Computed values

r²SCAN predicts that CsFe2AsS (I4mm) has a strain at the best match to Fe(001) that keeps its symmetry of 2.2 %, a smallest cell that fits Fe(001) within 2% of 140 Å² and a strain at the best simple match to Fe(001) of 2.2 %.

r²SCAN gives Bi2Mn2O3Se2 (I4/mmm) a strain at the best match to Fe(001) that keeps its symmetry of 1.2 %, a smallest cell that fits Fe(001) within 2% of 16 Å², a strain at the best simple match to Fe(001) that keeps its symmetry of 1.2 % and a strain at the best simple match to Fe(001) of 1.2 %.